DFT results

| crystal | method | remark | standard deviation over samples of the long-range migration barrier from the deepest site, charge +1 [eV] |
|---|---|---|---|
| H interstitial in amorphous In-Zn-O (In:Zn = 1:2) | HISS | a learned potential made the glass; the activation energy is too high, to judge by measurements | 0.17 |